Calculated properties

Ag2GeO3 [P212121]; DFT-PBEsol (remark: with most of the surface rearranged); average surface energy γ_avg of the Wulff particle 0.62 J m⁻²; Wulff shape flatness 1.252; elongation of the Wulff shape 1.22; sphericity Ψ of the equilibrium particle shape 0.92; formation energy at a particle size of 5 nm -0.781 eV/atom
Ta8Ir [R-3]; DFT-r2SCAN; average surface energy γ_avg of the Wulff particle 2.77 J m⁻²; Wulff shape flatness 1; elongation of the Wulff shape 1.02; sphericity Ψ of the equilibrium particle shape 0.95; formation energy at a particle size of 5 nm 0.169 eV/atom
delafossite RhCuO2, face: (0 0 1); r2SCAN+U; average surface energy γ_avg of the Wulff particle 1.32 J m⁻²; dominant facet family's share of the equilibrium crystal shape (ECS) area 74 %; Wulff shape flatness 1; elongation of the Wulff shape 1.4; sphericity Ψ of the equilibrium particle shape 0.88; formation energy at a particle size of 5 nm -0.749 eV/atom
orthorhombic In3AgBa6 [Amm2, orthorhombic]; r2SCAN+rVV10; average surface energy γ_avg of the Wulff particle 0.54 J m⁻²; dominant facet family's share of the equilibrium crystal shape (ECS) area 19 %; Wulff shape flatness 1.106; elongation of the Wulff shape 1.01; sphericity Ψ of the equilibrium particle shape 0.97; formation energy at a particle size of 5 nm -0.193 eV/atom
Mg2HgS3 [Cmc21]; r2SCAN+rVV10; average surface energy γ_avg of the Wulff particle 0.627 J m⁻²; dominant facet family's share of the equilibrium crystal shape (ECS) area 31 %; Wulff shape flatness 1.02; formation energy at a particle size of 5 nm -1.041 eV/atom
chalcopyrite InAuTe2; r2SCAN+rVV10; average surface energy γ_avg of the Wulff particle 0.33 J m⁻²; Wulff shape flatness 1; elongation of the Wulff shape 1.29; sphericity Ψ of the equilibrium particle shape 0.91; formation energy at a particle size of 5 nm -0.154 eV/atom
monoclinic NbHf4ScSi4 [Pm, monoclinic]; DFT-r2SCAN; average surface energy γ_avg of the Wulff particle 2.11 J m⁻²; Wulff shape flatness 1.01; elongation of the Wulff shape 1.02; sphericity Ψ of the equilibrium particle shape 0.95; formation energy at a particle size of 5 nm -0.521 eV/atom
trigonal CuRh2 [P-3m1, trigonal]; DFT-r2SCAN; average surface energy γ_avg of the Wulff particle 2.048 J m⁻²; dominant facet family's share of the equilibrium crystal shape (ECS) area 41 %; Wulff shape flatness 1.13; elongation of the Wulff shape 1; sphericity Ψ of the equilibrium particle shape 0.93; formation energy at a particle size of 5 nm 0.248 eV/atom
V2GaN [P63/mmc]; DFT-PBEsol; average surface energy γ_avg of the Wulff particle 2.046 J m⁻²; dominant facet family's share of the equilibrium crystal shape (ECS) area 50 %; Wulff shape flatness 1; elongation of the Wulff shape 1.4; sphericity Ψ of the equilibrium particle shape 0.93; formation energy at a particle size of 5 nm -0.711 eV/atom
orthorhombic Ta2Si [Pnma, orthorhombic]; DFT-r2SCAN; average surface energy γ_avg of the Wulff particle 2.578 J m⁻²; dominant facet family's share of the equilibrium crystal shape (ECS) area 34 %; Wulff shape flatness 1.03; elongation of the Wulff shape 1; sphericity Ψ of the equilibrium particle shape 0.94; formation energy at a particle size of 5 nm -0.250 eV/atom
tetragonal CuPdHf [P4/nmm, tetragonal]; DFT-r2SCAN; average surface energy γ_avg of the Wulff particle 1.88 J m⁻²; dominant facet family's share of the equilibrium crystal shape (ECS) area 38 %; Wulff shape flatness 1; elongation of the Wulff shape 1.07; sphericity Ψ of the equilibrium particle shape 0.92; formation energy at a particle size of 5 nm -0.276 eV/atom
rhombohedral Sn7Cu4S16 [R-3m, rhombohedral]; r2SCAN+rVV10; average surface energy γ_avg of the Wulff particle 0.31 J m⁻²; dominant facet family's share of the equilibrium crystal shape (ECS) area 67 %; Wulff shape flatness 4.026; elongation of the Wulff shape 1; sphericity Ψ of the equilibrium particle shape 0.67; formation energy at a particle size of 5 nm -0.410 eV/atom
MAX-phase InZr2N; r2SCAN+rVV10; average surface energy γ_avg of the Wulff particle 1.857 J m⁻²; dominant facet family's share of the equilibrium crystal shape (ECS) area 46 %; Wulff shape flatness 1; elongation of the Wulff shape 1.23; sphericity Ψ of the equilibrium particle shape 0.94; formation energy at a particle size of 5 nm -1.013 eV/atom
cubic Pd5Mg4Sb4 [P-43m, cubic]; r2SCAN+rVV10; average surface energy γ_avg of the Wulff particle 1.124 J m⁻²; Wulff shape flatness 1; elongation of the Wulff shape 1; sphericity Ψ of the equilibrium particle shape 0.96; formation energy at a particle size of 5 nm -0.458 eV/atom
tetragonal GaTa4Si [I422, tetragonal]; DFT-r2SCAN; average surface energy γ_avg of the Wulff particle 2.64 J m⁻²; Wulff shape flatness 1.13; elongation of the Wulff shape 1; sphericity Ψ of the equilibrium particle shape 0.97; formation energy at a particle size of 5 nm -0.117 eV/atom
cubic Co2Zr [Fd-3m, cubic]; DFT-PBEsol; average surface energy γ_avg of the Wulff particle 2.659 J m⁻²; Wulff shape flatness 1; elongation of the Wulff shape 1; sphericity Ψ of the equilibrium particle shape 0.99; formation energy at a particle size of 5 nm -0.102 eV/atom
orthorhombic FeMnZr [Cmcm, orthorhombic]; DFT-r2SCAN; average surface energy γ_avg of the Wulff particle 2.052 J m⁻²; Wulff shape flatness 1.03; elongation of the Wulff shape 1.05; sphericity Ψ of the equilibrium particle shape 0.96; formation energy at a particle size of 5 nm 0.123 eV/atom
Sc3BO6 [Pnma]; DFT-r2SCAN; average surface energy γ_avg of the Wulff particle 1.229 J m⁻²; dominant facet family's share of the equilibrium crystal shape (ECS) area 60 %; Wulff shape flatness 1; elongation of the Wulff shape 1.13; sphericity Ψ of the equilibrium particle shape 0.92; formation energy at a particle size of 5 nm -3.425 eV/atom
orthorhombic Sn2TcLa5 [Ibam, orthorhombic]; r2SCAN+rVV10; average surface energy γ_avg of the Wulff particle 0.95 J m⁻²; dominant facet family's share of the equilibrium crystal shape (ECS) area 32 %; Wulff shape flatness 1.005; elongation of the Wulff shape 1.03; sphericity Ψ of the equilibrium particle shape 0.96; formation energy at a particle size of 5 nm -0.342 eV/atom
Bi3InTe4 [R-3m]; r2SCAN+rVV10; average surface energy γ_avg of the Wulff particle 0.30 J m⁻²; dominant facet family's share of the equilibrium crystal shape (ECS) area 49 %; Wulff shape flatness 2.39; elongation of the Wulff shape 1; sphericity Ψ of the equilibrium particle shape 0.81; formation energy at a particle size of 5 nm -0.156 eV/atom
tetragonal Sn3CuCa [I4mm, tetragonal]; r2SCAN+rVV10; average surface energy γ_avg of the Wulff particle 0.611 J m⁻²; dominant facet family's share of the equilibrium crystal shape (ECS) area 47 %; Wulff shape flatness 1; elongation of the Wulff shape 1.12; sphericity Ψ of the equilibrium particle shape 0.96; formation energy at a particle size of 5 nm -0.141 eV/atom
K4HfS4 [P42/nmc], face: (0 0 1); r2SCAN+rVV10; average surface energy γ_avg of the Wulff particle 0.29 J m⁻²; dominant facet family's share of the equilibrium crystal shape (ECS) area 74 %; Wulff shape flatness 1; elongation of the Wulff shape 1.9; sphericity Ψ of the equilibrium particle shape 0.82; formation energy at a particle size of 5 nm -1.523 eV/atom
CuAu-ordered GaCuSe2; r2SCAN+rVV10; average surface energy γ_avg of the Wulff particle 0.57 J m⁻²; dominant facet family's share of the equilibrium crystal shape (ECS) area 69 %; Wulff shape flatness 1.3; elongation of the Wulff shape 1; sphericity Ψ of the equilibrium particle shape 0.91; formation energy at a particle size of 5 nm -0.448 eV/atom
NiZnGa [P4/nmm]; r2SCAN+rVV10; average surface energy γ_avg of the Wulff particle 1.28 J m⁻²; dominant facet family's share of the equilibrium crystal shape (ECS) area 43 %; Wulff shape flatness 1.038; elongation of the Wulff shape 1; sphericity Ψ of the equilibrium particle shape 0.90; formation energy at a particle size of 5 nm -0.070 eV/atom
Y3Ni6Cu2 [Im-3m]; DFT-r2SCAN; average surface energy γ_avg of the Wulff particle 1.585 J m⁻²; Wulff shape flatness 1; elongation of the Wulff shape 1; sphericity Ψ of the equilibrium particle shape 0.94; formation energy at a particle size of 5 nm -0.129 eV/atom
tetragonal ZnBeGe2As4 [I-4, tetragonal]; DFT-r2SCAN; average surface energy γ_avg of the Wulff particle 0.84 J m⁻²; dominant facet family's share of the equilibrium crystal shape (ECS) area 33 %; Wulff shape flatness 1; elongation of the Wulff shape 1.02; sphericity Ψ of the equilibrium particle shape 0.95; formation energy at a particle size of 5 nm -0.088 eV/atom
Nb3Be2B2 [Immm]; DFT-r2SCAN; average surface energy γ_avg of the Wulff particle 3.323 J m⁻²; dominant facet family's share of the equilibrium crystal shape (ECS) area 38 %; Wulff shape flatness 1.01; elongation of the Wulff shape 1.02; sphericity Ψ of the equilibrium particle shape 0.96; formation energy at a particle size of 5 nm -0.329 eV/atom
rhombohedral AlFe3Mn4 [R-3m, rhombohedral]; DFT-r2SCAN; average surface energy γ_avg of the Wulff particle 1.88 J m⁻²; Wulff shape flatness 1.07; elongation of the Wulff shape 1; sphericity Ψ of the equilibrium particle shape 0.96; formation energy at a particle size of 5 nm 0.235 eV/atom
Hg4CdTeS4 [I-4m2], face: (1 1 10); r2SCAN+rVV10; average surface energy γ_avg of the Wulff particle 0.327 J m⁻²; dominant facet family's share of the equilibrium crystal shape (ECS) area 28 %; Wulff shape flatness 1.32; elongation of the Wulff shape 1; sphericity Ψ of the equilibrium particle shape 0.91; formation energy at a particle size of 5 nm -0.217 eV/atom
orthorhombic BaGe [Pnma, orthorhombic]; r2SCAN+rVV10; average surface energy γ_avg of the Wulff particle 0.672 J m⁻²; dominant facet family's share of the equilibrium crystal shape (ECS) area 31 %; Wulff shape flatness 1.15; elongation of the Wulff shape 1.06; sphericity Ψ of the equilibrium particle shape 0.94; formation energy at a particle size of 5 nm -0.560 eV/atom
Ni2P2O7 [C2/m]; r2SCAN+U; average surface energy γ_avg of the Wulff particle 0.76 J m⁻²; sphericity Ψ of the equilibrium particle shape 0.857
InNbS2 [P-6m2]; DFT-r2SCAN (remark: with most of the surface rearranged); average surface energy γ_avg of the Wulff particle 0.49 J m⁻²; dominant facet family's share of the equilibrium crystal shape (ECS) area 58 %; Wulff shape flatness 3.348; elongation of the Wulff shape 1; sphericity Ψ of the equilibrium particle shape 0.74; formation energy at a particle size of 5 nm -0.941 eV/atom